First-principles data

Formula	Symmetry	System	Theory	Remark	Result
GaN	-	mercury on the gallium site, [defect] = 1×10²⁰ cm⁻³, q = -1, ignoring scattering from mobile carriers	r2SCAN + T-matrix and Boltzmann transport	this method missed its lab check on dopants that give free carriers; the defect's scattering is probably a little low	average inverse relaxation time for phonon-defect scattering at 1 THz 0.40 ns⁻¹; average inverse relaxation time for phonon-defect scattering at 1.5 THz 6.3 ns⁻¹; average inverse relaxation time for phonon-defect scattering at 2 THz 320 ns⁻¹; average inverse relaxation time for phonon-defect scattering at 3 THz 39 ns⁻¹; average inverse relaxation time for phonon-defect scattering at 4 THz 34 ns⁻¹; average inverse relaxation time for phonon-defect scattering at 6 THz 54 ns⁻¹
MoN	Pnma, #62	copper diffusion via vacancies, substituting for Mo, with an Mo vacancy partner, cell setting b < c < a	PBEsol on r2SCAN geometries	the same calculation in r2SCAN missed its lab check; the perfect host can distort, which makes this less sure; a structure wasn't relaxed in its final electronic state	activation energy for diffusion with a frozen-in vacancy concentration 2.61 eV
CoSi2	Fm-3m, #225	free-standing 3.1 nm thick (100) film, 23 atomic planes, both outermost planes Si, [011] transport at 300 K	PBEsol on rescaled r2SCAN geometries	not checked against measurements	Sharvin conductance per unit width 31.6 G₀/nm; ballistic electrical conductance divided by cross-section area 0.791 ×10¹⁵ S/m²; per-area ballistic conductance ratio (G/A)/(G/A)_bulk 0.984; bulk-normalized conductivity (CRTA, same τ as bulk) 0.872
the reaction Co(cyclo[CCHCHCHCH])* → Co* + cyclo[CCHCHCHCH]* on Co/Si-terminated CoSi(100) precovered with 15.4 Si per nm²	-	1.17 nm² cell	optB88-vdW//rev-vdW-DF2	the same calculation in rev-vdW-DF2 missed its lab check on clean surfaces' barriers; the barrier may be too high, as the path starts above the reactants' lowest state; the saddle has no imaginary mode on a rigid slab; the clean surface's value is doubtful	ΔΔE_TS (covered − clean, each vs. gas phase) -0.75 eV
gas-phase dissociative ionization e⁻ + TiCpCl → TiCp⁺ + Cl + 2 e⁻	-	-	r2SCAN-D4//ωB97X-D3(BJ)	not checked against measurements	thermodynamic threshold energy at 0 K 11.05 eV
a free-standing (101) film of 5 cation layers cut from tetragonal (P42/nmc) HfO2	-	indexed on a 3.6 × 3.6 × 5.2 Å cell, with 4 × (O replaced by NH) on each face per 45 Å² cell	r2SCAN+rVV10	not checked against measurements; it may have no barrier to the lower form; sensitive to the arrangement of H; only metastable	absolute electrostatic potential energy difference between the vacuum regions on either side of the slab 0.01 eV; ionization energy shift with respect to the bare film (referenced to the bulk band edge, average of both faces) -1.64 eV
the gas-phase dissociative ionization e⁻ + SiH2=NH → SiH2N⁺ (rearranged) + H + 2 e⁻	-	parent molecule: silanimine	r2SCAN-D4//ωB97X-D3(BJ)	not checked against measurements	thermodynamic threshold energy at 0 K 11.80 eV
gaseous Sn(OH)(acac)	-	name: (acetylacetonato)(hydroxo)tin	ωB97X-D3(BJ)	-	zero-point energy EZP 3.429 eV
a-SiO2 (4.1 OH/nm²)	-	reaction O-[C8H11O2Si]* + HfCl4 → O-HfCl3* + [C8H11O2Si]Cl at a full inhibitor layer of trimethoxy(phenyl)silane (bound by SiPh(OMe)3 + H* → SiC8H11O2* + CH4O; 2.1 per nm²), 1.45 nm² slab cell, gas phase at 10 Pa	transition-state theory on HSE06-D3(BJ)//r2SCAN+rVV10	not checked against measurements; one patch of a glass that a learned potential made; the slab has a lower form; with estimated vibrations	log10 of the net rate per site in s⁻¹ at 150 °C, ignoring competing reactions -18.4; log10 of the net rate per site in s⁻¹ at 250 °C, ignoring competing reactions -13.5; log10 of the net rate per site in s⁻¹ at 350 °C, ignoring competing reactions -11.6
Li2PtIn	F-43m	r2SCAN structure	DFT-PBEsol	-	ballistic conductance per unit area across the (001) plane 0.819 ×10¹⁵ S/m²; ballistic conductance per unit area across the (110) plane 0.780 ×10¹⁵ S/m²; ballistic conductance per unit area across the (111) plane 0.785 ×10¹⁵ S/m²
organosilicate glass (SiCOH) with CH3/Si = 2/3 (Si27C18O45H54 model)	-	one H2O molecule, in the limiting constriction of one cell, whose centre lies 2.37 Å from the nearest atom of the undistorted network, shortest contact 2.08 Å for H···H	r2SCAN on r2SCAN+rVV10 geometries	not checked against measurements; the glass is a bond-switching model; a lower path may be missing	energy barrier for permeation from the gas phase to the highest saddle point on the most favourable path through the glass -0.08 eV; diffusion barrier (highest point on the lowest-barrier path through the glass, relative to the lowest-energy site) 0.32 eV
gaseous NbCl4(NHMe)⁺	-	doublet, cation of: tetrachloro(methylamido)niobium	ωB97X-D3(BJ)	the ion is at best metastable	Nb(center)–Cl(ligand) distance 2.226 Å; r(Nb-N) 2.282 Å; smallest ∠(Cl–Nb–Cl) 97 deg; maximum Cl-Nb-Cl angle 119 deg; narrowest Cl–Nb–N angle 82 deg; largest Cl–Nb–N bond angle 180 deg
YAgSn	P63mc	r2SCAN structure	r2SCAN + SOC	-	Fermi velocity averaged over the Fermi surface 5.46 ×10⁵ m/s
ring-opening step cyclo[CCHCH(O)CHCHCH]* -> CHCHCHCCHCHO* on the Ir(111) surface	-	-	RPBE//rev-vdW-DF2	-	Ea from the adsorbed reactant 0.96 eV
acetic acid adsorbed on Si0.5Ge0.5(100)-(2×1), with one Cl on each dimer atom	-	intact molecule, surface coverage 0.82 nm^-2	r2SCAN+rVV10	one random arrangement of the alloy	E_def(surface) 0.22 eV; adsorbate distortion energy 0.03 eV; adsorbate-surface interaction energy relative to the deformed fragments -0.72 eV; dispersion component of the adsorption energy from the nonlocal correlation functional -0.28 eV
La,Sc-codoped polar orthorhombic (Pca2_1) HfO2 with La on 3.12% and Sc on 3.12% of the cation sites and compensating vacancies on 1.56% of the O sites	-	fully relaxed, single Hf30LaScO63 SQS	r2SCAN+rVV10	-	ρ 10.186 g cm⁻³; effective polar phonon frequency 304 cm⁻¹
the aqueous cleavage of the Si-N bond of SiF3-NHSiH3 (a cluster model of silicon nitride) by H2PO4⁻	-	3 further explicit waters, etchant at 1 mol/L, associative path	LC-ωPBE-D3(BJ)/SMD//B3LYP-D4	this method missed its lab check	ΔG(INT3, adduct) vs. separated reactants at 25 °C -54.9 kJ/mol; G_rel of the 4th TS (Si–N bond-breaking step, 25 °C, separated reactants as reference) -13.6 kJ/mol; G(product complex) − G(separated reactants) at 25 °C -54.7 kJ/mol
Ba2ZrO4 in the Ruddlesden-Popper structure	-	(001) thin film, -2% in-plane biaxial strain, I4/mmm, ideal Ruddlesden-Popper setting with a ≤ b	DFT-PBEsol	not checked against measurements; its symmetry isn't settled	lattice parameter along the a axis 4.092 Å; lattice parameter b 4.092 Å; unit-cell dimension c 13.518 Å; V_cell/Z 113.16 Å^3; mean angle subtended at a shared anion by adjacent octahedral cations 180.0 deg
sublimation Rh2(C8H10F3N2)4(s) → Rh2(C8H10F3N2)4(g) (C8H10F3N2 has SMILES CC(C)(C)c1cc(C(F)(F)F)[n-]n1)	-	molecular crystal in I41/a with Z = 2 in the primitive cell, ordered approximant of a disordered structure	r2SCAN+rVV10//rev-vdW-DF2	the same calculation in rev-vdW-DF2 missed its lab check on differences between like compounds	E_sub (no ZPE or thermal corrections) 199.2 kJ/mol; ΔH_subl at 298 K (est., static energy less 2RT) 194.2 kJ/mol
a-In-Zn-O (cation ratio In:Zn = 1:2)	-	In atom (bonded to 4 O; to 6 O without the defect; 2.47 Å from the defect) at an O vacancy (charge 0; the missing O was bonded to 4 In; nearest metals In at 1.7 Å, In at 1.8 Å, In at 2.5 Å, Zn at 2.9 Å and In at 2.9 Å)	HSE06 on r2SCAN geometries	such values missed their lab check, which had only other elements; a learned potential made the glass; includes a lasting rearrangement of the glass	¹¹⁵In C_Q -283 MHz
gas-phase ion-pair formation e⁻ + B(NMe2) → B⁺ + NMe2⁻ + e⁻	-	-	ωB97M-V//ωB97X-D3(BJ)	not checked against measurements	thermodynamic threshold energy at 0 K 13.03 eV
the reaction 1.321 TaSi2(s) + TaF5(g) → 0.4643 Ta5Si3(s) + 5/4 SiF4(g)	-	-	RPBE//rev-vdW-DF2	this method missed its lab check, putting depositions too far uphill	ΔE_rxn (electronic) -0.99 eV; reaction free energy at 200 °C with each gas at 1 bar -0.98 eV; reaction free energy at 300 °C with each gas at 1 bar -0.98 eV; reaction free energy at 400 °C with each gas at 1 bar -0.98 eV
cyclo[CCCHCHCH] adsorbed on Al-terminated γ-TiAl(110)	-	-	rev-vdW-DF2	-	adsorbate net charge from Bader charge analysis -2.31 e; adsorption-induced work function change at a coverage of one adsorbate per 1.37 nm² -0.36 eV; harmonic ν_max of the adsorbate 3128 cm⁻¹
oxygen vacancy near the interface of germanium (001) with GeO2	-	0.6 Å into the amorphous GeO2 from interface 1, total charge +1, reaction: among the atoms of Ge-H-Ge, a step that breaks Ge-H and forms Ge-Ge and O-H	r2SCAN + transition-state theory with a kT/h prefactor	one path at one site in one model; a more direct path may be much lower; may include a change elsewhere in the stack; more than one step, with one saddle converged; not checked against measurements	log10 kf (kf in s⁻¹, ZPE-corrected) at 125 °C -2.4; log10 kf (kf in s⁻¹, ZPE-corrected) at 400 °C 4.1
the aqueous equilibrium [Pb(NH3)2(H2O)2]²⁺ ⇌ [Pb(NH3)2(OH)(H2O)]⁺ + H⁺	-	-	PBE0-D3(BJ)/SMD//B3LYP-D4 with no outer waters and a literature proton hydration energy	the same calculation in ωB97M-V/SMD missed its lab check; the method's mean absolute error on like measurements is 4.1 log units	acidity constant pK_a at 25 °C 9.4
Ta2N	P-31m, #162	titanium diffusion via vacancies, on the Ta sublattice, in a pair with one Ta vacancy	RPBE on r2SCAN geometries	not checked against measurements	solute–vacancy binding energy (positive = attractive) -0.01 eV
wurtzite AlN with Zn on 25% of the cation sites and Zr on 25% of the cation sites	-	stress-free, one quasi-random Al24Zn12Zr12N48 cell	DFT-PBEsol	-	clamped static relative permittivity perpendicular to the c axis 11.79; static dielectric constant along c at fixed strain 19.66
Ca-Zr co-doped wurtzite GaN with 16.7% Ca and 16.7% Zr on the cation sites	-	fully relaxed, single Ga32Ca8Zr8N48 SQS	r2SCAN+rVV10	-	V per cation 25.80 Å^3; unit-cell c/a ratio 1.577; mean wurtzite internal parameter u 0.3861
a-In-Ga-O (cation ratio In:Ga = 1:1)	-	Ga atom (bonded to 5 O at 1.82 to 2.13 Å), no defects, quench #1	HSE06 on r2SCAN geometries	such values missed their lab check; a learned potential made the glass	nuclear quadrupole coupling constant C_Q of ⁷¹Ga 17.7 MHz
HfO2 (polar orthorhombic Pca2₁) doped with Mg on 6.25% of the cation sublattice and charge-balanced by vacancies on 3.12% of O sites	-	(111) layer strained biaxially by 0%, random alloy modelled by a single Hf30Mg2O62 SQS, no domain walls, long axis as 1 and polarization direction as 3, fluorite taken as the nonpolar reference	r2SCAN+rVV10	-	clamped-ion term e33^(0) 0.52 C/m²; internal-relaxation part of the piezoelectric stress coefficient e33 -1.48 C/m²; frozen-ion elastic constant C33 451 GPa
freestanding (110)-oriented nonpolar Pbcn Hf0.5Zr0.5O2 thin film with a thickness of 2 cation layers	-	Miller indices referred to a 5.0 × 5.7 × 5.2 Å cell, alternating Hf and Zr planes, clean surface	HSE06 on r2SCAN+rVV10 geometries	not checked against measurements	total energy of the corresponding bulk phase relative to the bulk m-phase (P21/c) 84.5 meV per cation
Al(CH3)Cl2 on Al/Rh-terminated RhAl(110)	-	-	optB88-vdW//rev-vdW-DF2	the same calculation in rev-vdW-DF2 missed its lab check on binding energies; some starts fell apart, so it may be short-lived	G_ads (harmonic), 10 Pa, 200 °C -0.52 eV; G_ads (harmonic), 10 Pa, 300 °C -0.26 eV; G_ads (harmonic), 10 Pa, 400 °C -0.01 eV